{"formula": "Nb2W2Mo", "sg": "Fmm2", "case": "(010) surface, 4.5 Å film", "xc": "r2SCAN+rVV10", "E_vac − E_F [eV]": 4.62}
{"formula": "monoclinic IrCuS2", "sg": "C2/m", "case": "(100)-oriented surface, 11.7 Å film", "xc": "MACE-MPA-0+D3(BJ) (machine-learned potential)", "γ_surf [J m-2]": 1.30}
{"formula": "monoclinic Sn2SiSe4", "sg": "Cm", "xc": "PBE0", "calculated E_g [eV]": 1.63}
{"formula": "tetragonal ScSrP", "sg": "P4/nmm", "xc": "DFT-PBEsol", "average DOS within approximately ±0.2 eV of the Fermi level [states/eV per atom]": 0.814, "isotropic shear modulus μ (Hill approximation) [GPa]": 22.34, "polycrystalline Young's modulus (Hill) [GPa]": 52.85, "C11 [GPa]": 89.65, "C12 [GPa]": 15.82, "C13 [GPa]": 10.45}
{"formula": "tetragonal HfNi2Ge2", "sg": "I4/mmm", "xc": "r2SCAN+rVV10", "cell volume per atom [Å³ per atom]": 14.3}
{"formula": "tetragonal SnPdRh2", "sg": "I4/mmm", "case": "(100)-oriented surface, 8.1 Å film", "xc": "r2SCAN+rVV10", "average DOS within approximately ±0.2 eV of the Fermi level [states/eV per atom]": 1.140}
{"formula": "trigonal Cu2AgCo3", "sg": "P3m1", "case": "(11-20)-oriented surface, 3.8 Å film", "xc": "optB88-vdW", "net magnetic moment μ [μ_B/atom]": 0.89}
{"formula": "AlB2-type tantalum diboride", "sg": "P6/mmm", "case": "(10-11)-oriented surface, 12.4 Å film", "xc": "r2SCAN+SOC", "calculated E_g [eV]": 0.00, "measured": "bulk TaB2 (P6/mmm): band gap 0 eV (metallic, no gap)"}
{"formula": "AsP", "case": "germanium atom occupying an arsenic lattice site in a sheet, 1 in 24", "xc": "DFT-PBEsol", "calculated maximum gap around the Fermi energy [eV]": 1.187, "calculated highest occupied to lowest unoccupied eigenvalue gap [eV]": 0.000}
{"formula": "tetragonal Ga5Zn3Sr2", "sg": "P-4m2", "case": "neutral gallium-site vacancy (site 4 of 4), 30-atom cell", "xc": "DFT-r2SCAN", "average DOS within approximately ±0.4 eV of the Fermi level [states/eV per atom]": 0.328}
{"formula": "monoclinic Sc3Te4", "sg": "C2/m", "xc": "DFT-PBEsol", "average DOS within approximately ±0.2 eV of the Fermi level [states/eV per atom]": 0.508, "isotropic shear modulus μ (Hill approximation) [GPa]": 29.08, "polycrystalline Young's modulus (Hill) [GPa]": 72.76, "Poisson's ratio (Voigt–Reuss–Hill average)": 0.251, "longitudinal sound velocity v_l (polycrystalline) [km/s]": 3.964, "polycrystalline shear wave velocity [km/s]": 2.286}
{"formula": "Cu2HfS3", "sg": "P21/m", "case": "(100) surface, 12.1 Å film", "xc": "rev-vdW-DF2", "remark": "doubtful: it includes the strain energy of another functional's geometry", "γ_surf [J m-2]": 0.43}